With r²SCAN, we obtain for LaIrSb [P-62m] an average Bader charge of La of 1.48 e, an average Bader charge of Ir of -1.32 e and an average Bader charge of Sb of -0.16 e.

With r²SCAN+rVV10, we obtain for monoclinic Rb$_2$GeTeSe$_2$ [C2/m] an average Bader charge of Rb of 0.81 e, an average Bader charge of Ge of 0.87 e, an average Bader charge of Te of -0.73 e and an average Bader charge of Se of -0.88 e.

Calculations on tetragonal InAg$_2$BSe$_4$ [I-4] with r²SCAN yield an average Bader charge of Ag of 0.34 e, an average Bader charge of In of 1.12 e, an average Bader charge of B of 0.85 e and an average Bader charge of Se of -0.66 e.

With r²SCAN, we obtain for orthorhombic CuHf$_2$LaP$_4$ [Cmcm] an average Bader charge of La of 1.69 e, an average Bader charge of Hf of 1.94 e, an average Bader charge of Cu of 0.19 e and an average Bader charge of P of -1.44 e.

With r²SCAN+rVV10, we obtain for orthorhombic ZnGdFrPo$_3$ [Cmcm] an average Bader charge of Fr of 0.76 e, an average Bader charge of Gd of 1.69 e, an average Bader charge of Zn of 0.41 e and an average Bader charge of Po of -0.96 e.

With r²SCAN, we obtain for tetragonal Zn$_2$Ir$_2$FeMnTa$_2$ [P-4m2] an average Bader charge of Ta of 1.24 e, an average Bader charge of Mn of 0.41 e, an average Bader charge of Fe of 0.03 e, an average Bader charge of Ir of -1.67 e and an average Bader charge of Zn of 0.21 e.

Calculations on Sr2YbI6 [P-31m] with r²SCAN+rVV10 yield an average Bader charge of Sr of 1.54 e, an average Bader charge of Yb of 1.51 e and an average Bader charge of I of -0.77 e.

Calculations on triclinic C$_{10}$H$_{14}$N$_2$O$_4$ [P-1] with r²SCAN+rVV10 yield an average Bader charge of C of 0.47 e, an average Bader charge of H of 0.20 e, an average Bader charge of O of -1.21 e and an average Bader charge of N of -1.29 e.

With r²SCAN, we obtain for CaLaRhCu [Amm2] an average Bader charge of Ca of 1.31 e, an average Bader charge of La of 1.26 e, an average Bader charge of Rh of -1.55 e and an average Bader charge of Cu of -1.01 e.

Calculations on orthorhombic Ga$_3$AuTi$_2$ [Imm2] with r²SCAN yield an average Bader charge of Ti of 1.20 e, an average Bader charge of Au of -1.43 e and an average Bader charge of Ga of -0.32 e.

With r²SCAN, we obtain for monoclinic Fe$_6$Mn$_2$Cr [C2/m] an average Bader charge of Cr of 0.41 e, an average Bader charge of Mn of 0.20 e and an average Bader charge of Fe of -0.13 e.

With r²SCAN, we obtain for rhombohedral AlAu$_2$Y [R-3m] an average Bader charge of Y of 1.84 e, an average Bader charge of Au of -1.71 e and an average Bader charge of Al of 1.58 e.